First-principles data

r2SCAN-D4//ωB97X-D3(BJ) predicts that the gas-phase dissociative electron attachment e⁻ + YH(tBu)2 → Y(tBu)2⁻ (rearranged) + H (remark: not checked against measurements) has a thermochemical threshold energy at 0 K of 2.31 eV. transition-state theory on RPBE with r2SCAN+rVV10's prefactor gives an adsorbed Au monomer at a type-B step (triangular microfacet) on Re(0001) (remark: the same calculation in r2SCAN+rVV10 missed its lab check on barriers; only a scale, as the barrier is under 3 kT) a rate per path of descending the step by a hop (400 °C) of 5.5e+10 s⁻¹. transition-state theory with Eckart tunneling on PW6B95-D3(BJ)//ωB97X-D3(BJ) gives the gas-phase oxygen atom transfer (OAT) reaction of Co(CH2CHCH2)(CO)2 with N2O forming CoO(CH2CHCH2)(CO)2 and N2 (remark: the same calculation in ωB97M-V missed its lab check on rates; needs a change of spin, so may be far slower; another path, which needs no crossing of spins, may set the rate; a far lower saddle may exist) a log10 of the rate constant in cm³ molecule⁻¹ s⁻¹ (100 °C, triplet path, high-pressure limit) of -28.9, a log10 of the rate constant in cm³ molecule⁻¹ s⁻¹ (200 °C, triplet path, high-pressure limit) of -25.4, a log10 of the rate constant in cm³ molecule⁻¹ s⁻¹ (300 °C, triplet path, high-pressure limit) of -23.1 and a log10 of the rate constant in cm³ molecule⁻¹ s⁻¹ (400 °C, triplet path, high-pressure limit) of -21.4. r2SCAN with semicore states gives an In atom (bonded to 6 O at 2.13 to 2.36 Å) in amorphous In-Ga-O with In:Ga = 2:1 (defect-free, quenched sample 5) (remark: such values missed their lab check, which had only other elements; a learned potential made the glass; the sign means little, as η is near 1) a quadrupole coupling C_Q of ¹¹⁵In of -148 MHz. HSE06 gives the V_Ti defect in rutile TiO2 (net spin 1 μB at charge -3 and 0 μB at charge -4) (remark: one charge is never the lowest (negative U); an unsure charge correction; depends on the cell's size; such values missed their lab check) an effective phonon energy (charge -3, along the -3/-4 configuration coordinate) of 31 meV, a relaxation energy (charge -4, from the geometry of charge -3) of 1.60 eV, a Huang Rhys factor (charge -4, from the geometry of charge -3) of 40, an effective phonon energy (charge -4, along the -3/-4 configuration coordinate) of 36 meV and an emission width at 0 K (electron capture at charge -3) of 0.60 eV. LAK on r2SCAN geometries predicts that a Ga atom (bonded to 4 O; 3.84 Å from the defect) at an O vacancy holding one H (charge -1; as H on metal; the missing O was bonded to 3 Ga; nearest metals Ga at 1.6 Å, In at 2.2 Å, Ga at 2.3 Å, Ga at 2.9 Å and Ga at 3.4 Å) in amorphous In-Ga-O with In:Ga = 1:2 (remark: such values missed their lab check; a learned potential made the glass; metals trap two of the electrons, and in HSE06 such forms are almost never as stable as charge +1) has a quadrupole coupling C_Q of ⁷¹Ga of 17.6 MHz. HSE06-D3(BJ)//r2SCAN+rVV10 predicts that the reaction O-Y(C5H5)2* + H2O → O-Y(C5H5)(OH)* + CpH (co-reactant's ligand exchange; following O-H* + YCp3 → O-Y(C5H5)2* + CpH; the grafted Y is bonded to one O and one OH of the surface) on SiO2(101) (α-cristobalite, 4.9 single silanols/nm²) (1.63 nm² cell) has a computed gap of the thin slab with its surface states (before the step) of 4.67 eV, a highest occupied level of the slab (before the step, relative to vacuum) of -6.02 eV, a lowest unoccupied level of the slab (before the step, relative to vacuum) of -1.36 eV, a computed gap of the thin slab with its surface states (at the transition state) of 4.39 eV, a computed gap of the thin slab with its surface states (after the step, with any gaseous product gone) of 4.98 eV and a highest occupied level of the slab (after the step, with any gaseous product gone, relative to vacuum) of -6.67 eV. DD-PBE0 on HSE06 geometries predicts that Al on Hf's site next to Ti on Hf's site in monoclinic HfO2 (P21/c) (charge 0, spin 1/2, about C1 symmetry, nucleus: Ti with 7 O at 1.89 to 2.31 Å, part of the defect, 2.24 Å from the atom with the most spin) (remark: transition-metal guests' couplings missed their lab check; a lower, rearranged state exists) has an isotropic ⁴⁷Ti hyperfine coupling a of 2.24 MHz and an axial ⁴⁷Ti hyperfine coupling b (A∥ = a + 2b) of -0.11 MHz. rev-vdW-DF2//r2SCAN+rVV10 gives the etch step Cl2(g) → Cl (on a further Si) + Cl (on its neighbour Si), with the surface's Si-Si and Si-Si parted, and Si-H formed (the first reaction of Cl2 near the Si-Si back bond of (*Si)3SiH) on mono-H-terminated Si(111), one H per top-layer Si (1.15 nm² cell) (remark: r2SCAN+rVV10 missed its lab check on barriers; another bond may react more easily) an activation barrier (from the adsorbed state) of 0.48 eV, a transition-state energy (relative to the separated reactants) of 0.22 eV, a reverse barrier of 1.23 eV and an overall barrier (largest rise from any state to a later one) of 0.48 eV. r2SCAN gives interstitial Cr (Cr_i) diffusion in tetragonal Nb4N3 (I4/mmm) (remark: not checked against measurements) a migration barrier (in all three dimensions) of 2.45 eV and a solution energy at the highest saddle (against bulk Cr) of 7.82 eV. r2SCAN gives an N vacancy with added H and F near the interface of Al2O3 on GaN(0001) (1.5 Å into the GaN from interface 1, the Ga face, (0001), of GaN against Al2O3) (remark: one site in one model; the defect moves or rebonds away from this site; includes a wider rearrangement of the stack; its depth differs with its charge; not checked against measurements) a passivation reaction energy (negative if exothermic) exchanging atoms with H2 molecules and F2 molecules (Fermi level at mid-gap of GaN) of -3.08 eV and a passivation reaction energy (negative if exothermic) from HF (Fermi level at mid-gap of GaN) of -0.27 eV. r2SCAN+rVV10 gives Tb-doped tetragonal (P42/nmc) ZrO2 with Tb on 18.8% of cation sites and compensating vacancies on 4.69% of O sites (stress-free, one quasi-random Zr26Tb6O61 cell) (remark: nearer to cubic than to tetragonal) a mean Bader charge of Tb of 2.22 e, a mean Bader charge of Zr of 2.69 e and a mean Bader charge of O of -1.36 e. LDA on rescaled PBEsol geometries predicts that the [011] step on the (100) surface of cubic Ni (Fm-3m) (unreconstructed, one layer high, from the vicinal (3 -1 1) surface with terraces 3.7 Å wide) (remark: the same calculation in r2SCAN+rVV10 missed its lab check) has a step formation energy per period of 229 meV and a step formation energy per length of 94.5 meV/Å. rev-vdW-DF2 predicts that an ordered monolayer of the thiol C6H6S (R-SH → RS* + H*, R = phenyl, H* on a surface anion) on bare hexagonal La2O3(0001) (remark: this kind of calculation missed its lab check; at one density or more, includes a rearrangement of the surface) has a packing density with the lowest energy per molecule (out of 2.99, 3.74 and 4.99) of 3.74 molecules/nm². HSE06 ΔSCF on r2SCAN geometries predicts that Ga on Si's site next to P on C's site in 4H-SiC (P63mc) (4H polytype, charge 0, on the C site with 4 Si at 1.89 Å and the Si site with 4 C at 1.89 to 1.90 Å, atom: Ga with 3 C at 1.96 to 1.97 Å and 1 P at 2.20 Å, part of the defect) (remark: such values missed their lab check, which had only other elements) has a core-level Ga 2p binding-energy shift (relative to Ga on Si's site at charge -1) of 0.59 eV. PBE0-D3(BJ)/SMD//B3LYP-D4 gives F⁻-mediated splitting of MoO2(OH)-OMoO2OH (MoO3 model cluster) at its Mo–O bond under aqueous conditions (1 further explicit water, etchant at 1 mol/L, a path on which the metal first binds the new group) (remark: this method missed its lab check; the change with temperature is unreliable; the metal has fewer neighbors than in many solids, so may react far more easily than its film; the metal may hold too few waters; with so few waters the barrier may be far off; ωB97M-V's barriers on metals are below measured ones; forms with a further bridge, which can be much lower, were left out) a log10 of the Eyring rate per bond in s⁻¹ (80 °C, 1 mol/L of etchant) of 9.2.